Computed values

When BeOsSi in I4mm is calculated with r2SCAN, the V/N is 11.3 Å³ per atom. When BaS4W in P21/c is calculated with r2SCAN, the V/N is 28.4 Å³ per atom. We ran r2SCAN on MgNbO3 in P-1 (ISPIN = 1) and found that its V/N is 11.1 Å³ per atom. When Pr2Ni15 in R-3m is calculated with r2SCAN, the V/N is 12.7 Å³ per atom. We ran r2SCAN on AlC4Ti3 in Pm-3m and found that its V/N is 10.0 Å³ per atom. We ran r2SCAN on N7Si4Ta in P63mc and found that its V/N is 11.3 Å³ per atom. We ran r²SCAN+rVV10 on Ba2CuMg2P3 in P63/mmc and found that its V/N is 24.1 Å³ per atom. We ran r2SCAN on Cu16S5Se3 in Pm and found that its V/N is 16.8 Å³ per atom. We ran r²SCAN+rVV10 on AgAsI2Sr2 in P63/mmc and found that its V/N is 34.1 Å³ per atom. When CdCl2·H2O in C2/m is calculated with HSE06+D3, the V/N is 17.0 Å³ per atom. When La2RbTe3 in P-3m1 is calculated with r2SCAN, the V/N is 38.7 Å³ per atom. We ran r²SCAN+rVV10 on CsGa4Ge2Pt in P4/mmm and found that its V/N is 22.9 Å³ per atom.